Calculated properties

Within transition-state theory on ωB97M-V//r²SCAN+rVV10, the reaction O-[C3H9Si]* + Ta(NtBu)(NMe2)3 → O-Ta(NtBu)(NMe2)2* + [C3H9Si]NMe2 (Ta(NtBu)(NMe2)3 = (tert-butylimido)tris(dimethylamido)tantalum) at a full inhibitor layer of (dimethylamino)trimethylsilane (bound by SiMe3(NMe2) + H* → SiC3H9* + C2H7N; 0.7 per nm²) on SiOCH, modeled as methylated amorphous SiO₂ with 2.8 Si-CH₃ and 1.4 OH per nm² (1.45 nm² cell, gas at 10 Pa) (remark: not checked against measurements; from a constrained structure, not a true saddle; one patch of a glass that a learned potential made; the slab may have a lower form; with estimated vibrations) is found to have a log10 of the rate constant of the reaction from the adsorbed state in s⁻¹ (250 °C) of -3.2. gaseous Si(OH)(OtBu)3 (name: tris(tert-butoxy)(hydroxy)silane) was studied in ωB97M-V without VV10//ωB97X-D3(BJ), where its dipole moment equals 0.44 D. Within transition-state theory on CCSD(T)//PBE0-D3(BJ), the gas-phase reaction MoCpMe(CO)3 + NH3 → MoMe(NH2)(CO)3 + CpH (remark: not checked against measurements; the barrier from the reactants' complex may be much higher) is found to have a log10 of the rate per molecule in s⁻¹ under 100 Pa of the co-reactant (200 °C) of -22.3, a log10 of the rate per molecule in s⁻¹ under 100 Pa of the co-reactant (300 °C) of -17.9 and a log10 of the rate per molecule in s⁻¹ under 100 Pa of the co-reactant (400 °C) of -14.8. Within r2SCAN, the intrinsic stacking fault (ISF) on (111) in GaAs (gallium arsenide) in F4̄3m (under 3% compressive strain along the plane's normal, counting the work against that constant stress) (remark: not checked against measurements) is found to have a fault energy of 73.5 mJ/m². Within r²SCAN+rVV10, an inhibitor layer of (dimethylamino)trimethylsilane (bound by SiMe3(NMe2) + H* → SiC3H9* + C2H7N) on Ge(100)-(2×1) with two H per dimer, one on each dimer atom (1.28 nm² cell) (remark: this method missed its lab check on layers' densities and losses; the full layer is unfavourable at 200 °C and 100 Pa; this layer may not form) is found to have a saturation coverage (until sites run out or further molecules gain over 0.5 eV less than the first) of 3.1 molecules per nm². the reaction Ti(N(CH3)2)3(Cp)* → Ti(N(CH3)2)3* + (Cp)* on Al-terminated Al3Ti(110) was studied in optB88-vdW//rev-vdW-DF2 (remark: the same calculation in rev-vdW-DF2 missed its lab check; the barrier may be too low, as DFT didn't follow the whole path; DFT didn't follow the whole path), where its activation barrier from the adsorbed reactant equals 1.14 eV and its energy of the transition state relative to the gas-phase reactant equals -0.09 eV. Within HSE06 on r²SCAN geometries, a Zn atom (neighbours O at 1.88, 1.90 and 1.90 Å; nearest metal Zn at 2.83 Å; 2.55 Å from the defect) at an O vacancy (charge +2; the missing O was bonded to 3 In and 1 Zn; nearest metals In at 2.3 Å, Zn at 2.5 Å, In at 2.7 Å, In at 3.2 Å and In at 3.3 Å) in non-crystalline In-Zn oxide of metal composition In:Zn = 1:2 (remark: such values missed their lab check; a learned potential made the glass) is found to have a quadrupole coupling C_Q of ⁶⁷Zn of 56.2 MHz and a field-gradient asymmetry η of 0.19. One impact of a neutral 14.3 eV Xe atom on bare Pt(111) (incident at 45° from the normal, on a line that passes 1.40 Å from Pt at the top and 1.12 Å from Pt at the top, slab at 0 K) was studied in r²SCAN molecular dynamics (remark: one trajectory, not a mean), where its kinetic energy of the atoms that stay (at the run's end, after 332 fs) equals 2.98 eV, its gain in potential energy (at the run's end, after 332 fs) equals 2.35 eV and its energy carried off by the damping that stands for the surrounding solid (at the run's end, after 332 fs) equals 1.96 eV. Within scalar-relativistic r²SCAN, an isolated neutral Cl–Cr atom pair (lowest electronic state found) is found to have an energy of the next electron configuration found above the lowest (1 Å apart) of 0.41 eV, an energy of the next electron configuration found above the lowest (1.1 Å apart) of 0.81 eV, an energy of the next electron configuration found above the lowest (1.2 Å apart) of 0.18 eV, an energy of the next electron configuration found above the lowest (1.3 Å apart) of 0.23 eV, an energy of the next electron configuration found above the lowest (1.4 Å apart) of 0.48 eV and an energy of the next electron configuration found above the lowest (1.5 Å apart) of 0.78 eV. Within r²SCAN (VASP), Si-site P at the (111) ISF in SiC in F4̄3m (charge +1) is found to have a Bader charge of P (on the site nearest the fault plane) of 2.1 e, a shortest P-C distance (on the site nearest the fault plane) of 1.820 Å, a displacement of P off its site (on the site nearest the fault plane) of 0.00 Å, a Bader charge of P (far from the fault) of 2.1 e, a shortest P-C distance (far from the fault) of 1.820 Å and a displacement of P off its site (far from the fault) of 0.00 Å. the first intermediate in the aqueous cleavage of the Ge-O bond of Ge(OH)F2-OGe(OH)3 (a cluster model of GeO2) by water (3 further explicit waters, in pure water, associative path; at this point: adduct) was studied in ωB97M-V/SMD//B3LYP-D4, where its Ge-O Wiberg bond order (bond to the leaving group) equals 0.74, its intrinsic atomic orbital charge on the central Ge equals 1.84 e and its intrinsic atomic orbital charge on the leaving O equals -0.94 e. Within rev-vdW-DF2, the dissociation of adsorbed CH₃NH₂ into adsorbed CH₃NH and H on Cu(111) (remark: this method missed its lab check) is found to have an activation barrier from the adsorbed reactant of 1.59 eV and an energy of the transition state relative to the gas-phase reactant of 0.76 eV. the decomposition of surface-bound MoO₂Br₂ to surface-bound MoOBr₂ and O on Mo(110) with 3.6 coadsorbed Br atoms per nm² (1.12 nm² cell) was studied in r²SCAN+rVV10//rev-vdW-DF2 (remark: the same calculation in rev-vdW-DF2 missed its lab check on clean surfaces' barriers; the layer rearranges into a higher form than its reference, and a lower one may exist), where its energy of the transition state relative to the gas-phase reactant equals -4.67 eV and its energy of the transition state less that on the clean surface, both relative to the gas equals 1.04 eV. Within RPBE, cubic Laves phase LaAl₂ (remark: not checked against measurements) is found to have a Fermi surface area summed over both spins of 18.8 Å⁻², a mean Fermi velocity of 4.23 ×10⁵ m/s and a density of states at the Fermi level of 0.724 states/(eV atom). the first transition state in the aqueous cleavage of the Si-N bond of Si(OH)3-NHSi(CH3)3 (a cluster model of SiCN) by H3PO4 (3 further explicit waters, etchant at 1 mol/L, associative path; at this point: Si-O forms) was studied in ωB97M-V/SMD//B3LYP-D4, where its Si-N Wiberg bond order (bond to the leaving group) equals 0.53, its intrinsic atomic orbital charge on the central Si equals 1.87 e, its intrinsic atomic orbital charge on the leaving N equals -0.93 e and its Si-O Wiberg bond order (forming bond) equals 0.20. the vapor-phase elimination of atomic O from SnO₂ to give SnO was studied in ωB97M-V//ωB97X-D3(BJ) (remark: not checked against measurements), where its bond dissociation energy at 0 K equals 2.28 eV. Within r2SCAN, Cl substituting for Mo at the coincidence interface of tetragonal MoSi2(110) with N-terminated TiN(111) (most stable site, one solute atom per 0.71 nm², matched at 4:9 surface cells, rotated by 0.1°, TiN strained by 0.9% and 0.6%) (remark: an idealized interface, with no sites tried inside the TiN) is found to have a shortest Cl-Si distance from the solute of 2.09 Å, a shortest Cl-Mo distance from the solute of 2.45 Å, a shortest Cl-N distance from the solute of 2.51 Å, a Bader charge of the Cl solute of -0.81 e and a Voronoi volume of the Cl solute of 15.7 Å³. the gas-phase reaction WF6 + SiH(OSiH3)3 → WHF5 + SiF(OSiH3)3 (second reactant: a molecular model of a hydride; surface modeled: silica) was studied in transition-state theory with Eckart tunneling on r²SCAN-D4//ωB97X-D3(BJ) (remark: not checked against measurements), where its log10 of the rate constant in cm³ molecule⁻¹ s⁻¹ (100 °C, high-pressure limit) equals -27.3, its log10 of the rate constant in cm³ molecule⁻¹ s⁻¹ (200 °C, high-pressure limit) equals -24.7, its log10 of the rate constant in cm³ molecule⁻¹ s⁻¹ (300 °C, high-pressure limit) equals -23.0 and its log10 of the rate constant in cm³ molecule⁻¹ s⁻¹ (400 °C, high-pressure limit) equals -21.8. In(OH)₂(H₂O)-NHIn(OH)₂(H₂O)(aq) (before any attack on the bond shown by the dash, its lowest tautomer has a proton moved) was studied in B3LYP-D4/C-PCM, where its In-N distance (bond to the leaving group) equals 2.187 Å. A complex of a substitutional In dopant and a substitutional Sn dopant in c-Si (charge 0, spin 1/2, about C3v symmetry, nucleus: Si with 4 Si at 2.34 to 2.36 Å, 6.14 Å from the atom with the most spin, mean of 3 alike) was studied in HSE06 (remark: the isotropic part lacks core polarization), where its isotropic ²⁹Si hyperfine coupling a equals -8.15 MHz and its axial ²⁹Si hyperfine coupling b (A∥ = a + 2b) equals -3.80 MHz. an isolated neutral Se–Sn atom pair (lowest electronic state found, spin-unrestricted) was studied in scalar-relativistic Hartree-Fock (remark: unlike r2SCAN's), where its net number of unpaired spins (0.5 Å apart) equals 2 and its net number of unpaired spins (0.6 Å apart) equals 4. An O atom (bonded to 2 In, 1 Ga and 1 Zn; 3.96 Å from the defect) at interstitial H (charge -1; as H on metal; nearest metals Ga at 1.7 Å, Zn at 1.8 Å, Zn at 2.7 Å, Ga at 3.0 Å and Ga at 3.1 Å) in amorphous multicomponent oxide with In, Ga and Zn cations in a mole ratio of 2:2:1 was studied in LAK on r²SCAN geometries (remark: such values missed their lab check; a learned potential made the glass; usually not the lowest form at this charge), where its quadrupole coupling C_Q of ¹⁷O equals 1.30 MHz. pseudomorphic Au on Mo(110) (3 monolayers) was studied in r²SCAN+rVV10, where its work function equals 5.33 eV, its shortest distance from the first layer to substrate Mo equals 2.85 Å, its Bader charge per atom of the first layer equals -0.26 e, its magnitude of the top layer's Hirshfeld spin moment per atom equals 0.00 μB and its top layer's d-band centre relative to the Fermi level equals -3.69 eV. The reaction TiCl4 → TiCl3* + Cl* on bare Ru(0001) (1.01 nm² cell, gas at 10 Pa) was studied in transition-state theory on r²SCAN+rVV10 (remark: this method missed its lab check on sticking probabilities; a higher saddle may lie on the way; other bonds change too), where its Arrhenius activation energy of the reaction from the adsorbed state (250 °C) equals 0.20 eV, its log10 of the prefactor of the reaction from the adsorbed state in s⁻¹ (250 °C) equals 12.8, its log10 of the rate constant of the reaction from the adsorbed state in s⁻¹ (250 °C) equals 10.8, its log10 of the reverse rate constant in s⁻¹ (250 °C) equals 10.0 and its log10 of the forward rate per site in s⁻¹, ignoring the reverse reaction (250 °C) equals 4.2.